Calculated properties

When lithium orthovanadate (Li<sub>3</sub>VO<sub>4</sub>) [P6<sub>3</sub>mc, hexagonal] is calculated with r2SCAN, the hydrostatic piezoelectric strain constant is 1.6 pC/N, the minimum principal piezoelectric strain coefficient for a field along the polar axis is -4.3 pC/N, the largest shear piezoelectric strain constant is 12.1 pC/N and the maximum thickness-shear mode (TSM) coupling k² is 8.5 %.
When CuTeSeCl [P21/c] is calculated with r2SCAN+rVV10, the crystal density is 5.08 g cm⁻³, the E<sub>compound</sub> − E<sub>competing</sub> phases is -23 meV/atom and the crystal binding energy relative to isolated atoms is 3.06 eV per atom.
When LiPdCuSb [F-43m] is calculated with r2SCAN, the magnetic moment is 0.00 μB per atom.
We ran r2SCAN on antimony telluride (Sb<sub>2</sub>Te<sub>3</sub>) [P-3m1, trigonal] and found that its conduction-band density of states effective mass is 0.55 m_e, its lightest-direction m<sub>e</sub>* (r2SCAN) is 0.12 m_e, its largest principal electron effective mass (r²SCAN) is 0.27 m_e, its CB to CB+1 separation ΔE at the CBM k-point is 0.36 eV, its DOS effective mass m<sub>d</sub>* for holes is 0.12 m_e and its m<sub>h</sub>* along the lightest direction is 0.12 m_e. In the lab, Sb2Te3 (R-3m) shows a hole mass of 0.34 m_e (300 K).
When K<sub>2</sub>Mo<sub>3</sub>As<sub>3</sub> [P-6m2, hexagonal] is calculated with a learned potential, at 300 K with vibrations, on a structure that the potential relaxed and DFT didn't, the MLIP atomic volume at 300 K with phonon contributions is 24.68 Å3/atom.
We ran vdW-DF3-opt2 on ScTeBr [Pmmn] and found that its interlayer sliding barrier is 2.03 meV Å⁻² and its interlayer slip barrier (harder-to-shear interface if there are two) is 2.03 meV Å⁻².
When AuSiBi [P2<sub>1</sub>3, cubic] is calculated with HSE06, intrinsic part, bands filled at 300 K, the intrinsic spin Hall conductivity calculated with HSE06 is 322 ħ/e S/cm and the unconventional spin Hall conductivity (HSE06, spin polarisation along the spin flow) is 147 ħ/e S/cm.
We ran PBEsol on TiReAl [I4mm, tetragonal] and found that its mean atomic volume is 14.9 Å3/atom.
We ran r2SCAN+rVV10 on B<sub>2</sub>S<sub>2</sub>O<sub>9</sub> [C2, monoclinic] and found that its min. optical phonon freq. is 101 1/cm, its ω<sub>max</sub>(Γ) with LO–TO splitting is 1456 1/cm, its total bandwidth of hyperbolic dispersion is 638 1/cm and its lowest IR-active phonon frequency is 556 1/cm.
When Nb<sub>2</sub>B<sub>3</sub> [Cmcm, orthorhombic] is calculated with time-dependent LDA, the main peak position of the TDDFT energy-loss function is 23.9 eV.
We ran phonons alone in PBEsol, at 300 K on LiMgRh<sub>3</sub>Zn [P-6, hexagonal] and found that its electron MFP at 300 K is 12.5 nm.
When TaOI3 [C2/m] is calculated with r2SCAN+rVV10 (remark: without LO-TO splitting), the maximum zone-center phonon frequency (no LO-TO splitting) is 402 1/cm.
We ran r2SCAN on NbSiB [Cmcm] and found that its mean atomic volume is 11.7 Å3/atom.
When FeSbS [P2<sub>1</sub>/c, monoclinic] is calculated with r2SCAN, the r2SCAN-BTE orientationally averaged lattice thermal conductivity at 300 K in the isotopically pure limit is 16.79 W/mK and the four-phonon scattering fraction for heat-carrying modes at 300 K from the Boltzmann transport equation with r2SCAN is 2 %.
When LiLaCd2 [Fm-3m] is calculated with r2SCAN, the crystal density is 6.06 g cm⁻³, the E<sub>compound</sub> − E<sub>competing</sub> phases is 20 meV/atom, the crystal binding energy relative to isolated atoms is 2.22 eV per atom and the DOS at the Fermi level is 0.48 per eV per atom.
We ran r2SCAN+rVV10 on MoSBr [F-43m, cubic] and found that its ΔE<sub>f</sub> is -0.93 eV per atom.